Calculated properties

bare TiSi2 (C54) (001), MoCl5 adsorbed on a full inhibitor layer of ethanol (bound by EtOH → C2H5O* + H*; 5.1 per nm²), 1.57 nm² cell, gas at 10 Pa; transition-state theory on r²SCAN+rVV10 (remark: not checked against measurements; the adsorbed precursor is ionized, so this holds only at about one per cell; the slab has a lower form; with estimated vibrations); log10 of the equilibrium fractional coverage by the intact molecule at 400 °C, ignoring reactions: -2.5
W(110) (clean surface), tetrakis(dimethylamido)zirconium adsorbed on a full inhibitor layer of butanethiol (bound by BuSH → C4H9S* + ½ H2; 6.1 per nm²), less one molecule per cell,, 1.48 nm² cell, gas at 10 Pa; transition-state theory on rev-vdW-DF2//r²SCAN+rVV10 (remark: not checked against measurements; the reference layer relaxed to a lower form; with estimated vibrations); log10 of the equilibrium fractional coverage by the intact molecule at 250 °C, ignoring reactions: -10.3
amorphous Al2O3 with 7.2 OH per nm², HfCl4 adsorbed on a full inhibitor layer of bis(dimethylamino)dimethylsilane (bound by SiMe2(NMe2)2 + H* → SiC4H12N* + C2H7N; 1.8 per nm²), 1.11 nm² cell, gas at 10 Pa; transition-state theory on HSE06-D3(BJ)//r²SCAN+rVV10 (remark: not checked against measurements; one patch of a glass that a learned potential made; the slab has a lower form; with estimated vibrations); log10 of the equilibrium fractional coverage by the intact molecule at 250 °C, ignoring reactions: 0.0
bare Cu(111), pentakis(dimethylamido)tantalum adsorbed on a full inhibitor layer of aniline (bound by aniline → C6H6N* + ½ H2; 5.4 per nm²), 1.48 nm² cell, gas at 10 Pa; transition-state theory on r²SCAN+rVV10 (remark: not checked against measurements; with estimated vibrations); log10 of the equilibrium fractional coverage by the intact molecule at 250 °C, ignoring reactions: -10.6